r2SCAN run on layered hexagonal (held flat) GaN with Ca on 25% of the cation sites and Sn on 25% of the cation sites, stress-free, one quasi-random Ga24Ca12Sn12N48 cell (remark: not checked against measurements) finished: lattice parameter a = 3.593 Å, unit-cell dimension along the c axis = 4.736 Å
LDA run on (Zn, Ge)-codoped GaN in the rocksalt structure (12.5% and 12.5% of cation sites, respectively), fully relaxed Ga₃₆Zn₆Ge₆N₄₈ supercell, one special quasi-random structure (remark: not checked against measurements) finished: lattice parameter a = 4.190 Å
PBEsol run on HfO₂:(Sc,V) in the polar Pca2₁ phase, on 3.12% and 3.12% of cation sites respectively, fully relaxed Hf₃₀ScVO₆₄ supercell, one special quasi-random structure (remark: not checked against measurements) finished: lattice parameter a = 5.237 Å, unit-cell edge b = 5.008 Å, unit-cell dimension along the c axis = 5.038 Å
LDA run on KTaO₃ perovskite, (110) film at +2% biaxial strain, space group Cmm2, pseudocubic axes a ≤ b (remark: not checked against measurements) finished: lattice parameter a = 3.969 Å, cell parameter along the b axis = 3.969 Å, length of lattice vector c = 4.036 Å, volume per f.u. = 63.55 Å^3, mean interoctahedral B–X–B bond angle = 176.4 deg, maximum deviation of the cell angles from 90° = 2.0 deg